Simulation summary

We ran DFT-PBEsol on a neutral aluminum vacancy (site 1 of 4) in ordered Ga₀.₅Al₀.₅As in P3m1 (48-atom cell, from the pure elements) (remark: doubtful) and found that its defect formation energy is 3.79 eV.